Calculated properties

## monoclinic HgS2O7 (P21, no. 4)
DFT-HSE06 results
calculated energy band gap: 4.49 eV

## orthorhombic GdRhZn (Pnma, no. 62)
DFT-r2SCAN results
calculated energy band gap: 0.00 eV